Computed values

r²SCAN+U run on Mg2MoO4 (#91) finished: number of electrons in occupied 4d states per Mo atom = 3.7, Mo 4d-band center vs. VBM (occupied states) = -3.62 eV, number of electrons in occupied 2p states per O atom = 5.2, O 2p-band center vs. VBM (occupied states) = -3.46 eV